With DFT (PBEsol), we obtain for a sheet of BiSb3O2S4 a mixing energy relative to isostructural Sb2OS2 and Bi2OS2 sheets of 19.23 meV/atom.